{"formula": "monoclinic LiPa5S8", "sg": "C2, no. 5", "xc": "r²SCAN", "Fermi-level DOS projected onto Pa 6d orbitals (per eV per Pa atom)": 0.35, "Fermi-level DOS projected onto Pa 5f orbitals (per eV per Pa atom)": 1.24, "Fermi-level DOS projected onto S 3p orbitals (per eV per S atom)": 0.037}
{"formula": "orthorhombic La2Ga3Ge", "sg": "Fmmm, no. 69", "xc": "r²SCAN", "ε2 at 3 eV excluding the intraband (Drude) term": 17, "ε2 at 5 eV excluding the intraband (Drude) term": 8.4}